Crystal; Case; Theory; Remark; Result
C at the Σ13 (431)[1̄11] STGB in bcc Mo; one solute per 1.01 nm² of boundary area; GGA-PBEsol; only its sign in r2SCAN was checked against measurements; change in ideal work of separation per segregant atom, Rice-Wang thermodynamic model, segregant remaining at its as-fractured site (negative if embrittling) 0.35 eV
Sc at the Σ5 (210)[001] symmetric tilt grain boundary in fcc Cu; one solute atom per 0.86 nm²; GGA-PBEsol; only its sign in r2SCAN was checked against measurements; change in ideal work of separation per segregant atom, Rice-Wang thermodynamic model, segregant at its most favourable site on either fracture surface (negative if embrittling) 0.17 eV
N at the Σ9 symmetric tilt grain boundary with [11̄0] tilt axis and (114) habit plane in fcc Rh; one solute per 1.23 nm² of boundary area; r²SCAN; "only its sign was checked against measurements; the host has moments that may be an artifact; the fracture surfaces are metastable"; "change in ideal work of separation per segregant atom, Rice-Wang thermodynamic model, segregant at its most favourable site on either fracture surface (negative if embrittling) -1.25 eV; ΔW_sep per unit area with the solute on its preferred fracture surface, at the most stable site -0.16 J/m2"
B at the Σ7 (0001) twist grain boundary in hcp Ru; one solute atom per 1.33 nm²; RPBE; only its sign in r2SCAN was checked against measurements; change in ideal work of separation per segregant atom, Rice-Wang thermodynamic model, segregant at its most favourable site on either fracture surface (negative if embrittling) 0.29 eV
sigma-5 (210)[001] symmetric tilt grain boundary in fcc Ir with Ag impurity; one solute per 0.83 nm² of boundary area; GGA-PBEsol; "only its sign in r2SCAN was checked against measurements; the fracture surfaces are metastable"; change in ideal work of separation per segregant atom, Rice-Wang thermodynamic model, segregant at its most favourable site on either fracture surface (negative if embrittling) -1.43 eV
Ti→Al substitution (Ti in place of Al) at the Σ3 (112)[11̄0] symmetric tilt GB in CsCl-structure RuAl; one solute per 0.87 nm² of boundary area; GGA-PBEsol; not checked against measurements; change in ideal work of separation per segregant atom, Rice-Wang thermodynamic model, segregant at its most favourable site on either fracture surface (negative if embrittling) 0.10 eV